Computed values

* Rh2Ge (Fm-3m, no. 225): r2SCAN with the coupling to phonons electronic heat capacity coefficient γel (r2SCAN functional) 5.49 mJ/(mol K²)
* Zr3In (Pm-3m): r2SCAN with the coupling to phonons electronic heat capacity coefficient γel (r2SCAN functional) 8.93 mJ/(mol K²)
* Ta2Nb4C5N (C2/m, no. 12): r2SCAN with the coupling to phonons electronic heat capacity coefficient γel (r2SCAN functional) 16.61 mJ/(mol K²)
* ZrAsTe (P4/nmm): r2SCAN with the coupling to phonons (remark: relaxed again to a c axis 7% longer than its try's) electronic heat capacity coefficient γel (r2SCAN functional) 2.47 mJ/(mol K²)
* scandium monoselenide (ScSe) (P63/mmc, no. 194): r2SCAN with the coupling to phonons electronic heat capacity coefficient γel (r2SCAN functional) 4.66 mJ/(mol K²)
* Ba4PtTe (R-3m, no. 166): r2SCAN with the coupling to phonons electronic heat capacity coefficient γel (r2SCAN functional) 10.89 mJ/(mol K²)
* SrTc2Ge2 (Imma): r2SCAN with the coupling to phonons electronic heat capacity coefficient γel (r2SCAN functional) 7.76 mJ/(mol K²)
* Zr2TaNb6Pb (P4/mmm, no. 123): r2SCAN with the coupling to phonons electronic heat capacity coefficient γel (r2SCAN functional) 66.92 mJ/(mol K²)